Calculated properties

Formula; System; Functional; Remark; Result
Cl-covered Si(110); reaction SiH2(g) + Cl* → SiH2Cl* (insertion in a surface bond) at a surface Si atom, 1.25 nm² cell; r2SCAN+rVV10; includes the strain of a crowded layer; zero-point correction to the activation barrier (from the adsorbed state) 0.03 eV
α-quartz SiO2(10-10) with 7.6 vicinal silanols per nm²; etch step (*O)3Si(OH) + HF(g) + NH3(g) → (*O)2SiF(OH) + *OH + NH3(g) (HF breaking the Si-O back bond, with NH3 as the proton's relay), supercell cross-section 1.31 nm²; r2SCAN+rVV10; -; "zero-point correction to the activation barrier (from the adsorbed state) -0.01 eV; zero-point correction to the transition-state energy (relative to the separated reactants) 0.15 eV; zero-point correction to the co-adsorption energy of both molecules before reaction 0.16 eV; zero-point correction to the reaction energy (from the separated reactants to the separated products) 0.10 eV"